DFT results

NbMoO5 (Amm2, no. 38) was studied in DFT (PBEsol), where its spin polarisation near the Fermi level equals 10.92 % and its highest spin moment of any atom equals 0.492 μB. Within revPBE, MnSe (manganese monoselenide) (P63/mmc, no. 194) (remark: not the ground state) is found to have a spin polarisation near the Fermi level of -2.87 % and a highest spin moment of any atom of 3.674 μB. Within DFT (PBEsol), magnetite (Fe3O4) (Fd-3m) (+1.6% biaxial strain in the (001) plane, other dimensions held) (remark: doubtful: the average over energy may be far from the value at the Fermi level itself, and can even change the other way) is found to have a spin polarisation near the Fermi level of -76.07 %. Within rVV10, SnReTe4 (P-6m2, no. 187) (pressurized to 3 GPa) is found to have a spin polarisation near the Fermi level of 2.55 % and a highest spin moment of any atom of 0.171 μB.